We ran PW6B95-D3(BJ)//ωB97X-D3(BJ) on the reactant complex of the gas-phase reaction Al(CH3CH(CH3)O)(CH3)2 + Si(O)(OSiH3)3 → Al(CH3C(CH3)O)(CH3)2 + Si(OH)(OSiH3)3 (doublet; second reactant: a molecular model of a non-bridging oxygen, which is an Si-O radical; surface modeled: silica) (remark: not checked against measurements) and found that its enthalpy at 298 K relative to the separated reactants is -286.7 kJ/mol.

When a free-standing HfO₂ slab (parent phase: polar orthorhombic Pca21, orientation: (101), cation layers: 8) (polar axis [001], H₂O-covered surfaces (1 H₂O/36 Å² each)) is calculated with r²SCAN+rVV10 (remark: not checked against measurements; it may have no barrier to the lower form; only metastable), the change from the bulk in the spacing between cation layers 7 and 8 (counted from the polarization's positive face) is -7.0 %.

We ran r²SCAN on vacancy-compensated Sc-doped Pca2₁ ZrO₂, Sc on 6.25% of cation sites and vacancies on 1.56% of O sites (epitaxial constraint: polar phase (111), biaxial strain +1%, orientation of lowest energy for this phase, 1 SQS, Zr₃₀Sc₂O₆₃) (remark: not checked against measurements) and found that its shortest edge of the pseudocubic cell is 5.086 Å, its middle edge of the pseudocubic cell is 5.129 Å and its longest edge of the pseudocubic cell is 5.296 Å.

When the reaction O-H* + SiMe3(NMe2) → O-SiMe3* + HNMe2 (first ligand exchange) on hydroxylated wurtzite ZnO(0001) with 5.6 bridging OH/nm² (1.08 nm² surface cell) is calculated with r²SCAN+rVV10 (remark: the polar slab has an unscreened field), the zero-point correction to the transition-state energy (relative to the separated reactants) is -0.01 eV and the zero-point correction to the reaction energy (from the separated reactants to the separated products) is 0.06 eV.